Computed values

Crystal  Space group  Case  experimental value  Theory  Remark  Result
w-BN  -  -  formation enthalpy = -262 kJ/mol (w-BN (wurtzitic), 298 K, derived from measured w-BN to h-BN transformation enthalpy, differential scanning calorimetry)  RPBE  doubtful: it includes the strain energy of another functional's geometry  formation energy -1.24 eV per atom
CoAg  #129  -  -  PBEsol  -  density of states within about 0.2 eV of the Fermi level 0.757 states/eV per atom; mean Fermi velocity 3.854 10⁵ m/s; spin polarisation near the Fermi level -57.53 %; shear modulus (Hill average) 55.03 GPa; Young's modulus (Hill average) 147.1 GPa; elastic constant C11 237.9 GPa
Si$_{3}$CGe$_{2}$  #156  -  -  PBE  -  density of states within about 0.4 eV of the Fermi level 0.134 states/eV per atom
ThAgPO  #129  (100) face, 9.9 Å thick film  -  MACE-MPA-0 (machine-learned potential)  -  surface energy 1.32 J/m²
CdBiO$_{2}$Cl  -  two-dimensional structure  -  RPBE+D3  -  ionization potential 6.50 eV
Ga$_{2}$S$_{3}$  #167  (11$\bar{2}$0) face, 9.3 Å thick film  bulk Ga2S3 (Cc): band gap = 3.2 eV  HSE06@PBE  -  computed band gap 1.48 eV
GaAl$_{2}$P$_{3}$  #44  (010) face, 5.8 Å thick film  -  PBE  -  electron affinity 4.96 eV
Ge$_{7}$Si$_{3}$  #160  substitutional P impurity at the Si site (site 2 of 3), 1 out of 12  -  PBE  -  lattice constant a 4.022 Å; lattice constant c 49.01 Å; mean distance from the doped site to its 4 nearest neighbours 2.468 Å; change in volume per atom 0.370 %
WMoC  #156  (11$\bar{2}$0) face, 6.1 Å thick film  -  PBE  -  work function 4.12 eV
InGaPAs  #156  substitutional Cd impurity at the In site (next to 3 As and 1 P), 1 out of 8  -  PBEsol  -  computed gap between filled and empty levels 0.000 eV
rhombohedral LaOF  #166  (11$\bar{2}$0) face, 8.0 Å thick film  -  PBEsol  -  ionization potential 4.81 eV
TiNb$_{3}$Al$_{2}$C$_{2}$  #156  substitutional N impurity at the C site (next to 6 Nb), 1 out of 8  -  LDA  -  density of states within about 0.4 eV of the Fermi level 0.365 states/eV per atom